Computed values

an adatom of P on free-standing monolayer 2H-MoS2 by r2SCAN+rVV10 (remark: the same atoms are lower as another defect; not checked against measurements) -> formation energy when neutral (from black P) 2.77 eV
free-standing 2H-WS2 monolayer containing Nb_W beside V_S by DFT-HSE06 (remark: not checked against measurements) -> formation energy when neutral (from bcc Nb, bcc W and α-S) 2.39 eV